Simulation summary

layered hexagonal MoMgN2, Mn_Mg, doped with 5.56% manganese by r²SCAN+rVV10 => M_tot per cell 5 Bohr magnetons, maximum spin magnetic moment on a single atom 4.097 Bohr magnetons
hexagonal VNbNa2S4 in #187, neutral Va_S (6-fold site), 32-atom simulation cell, with respect to the elemental phases by r2SCAN => ΔEf 4.13 eV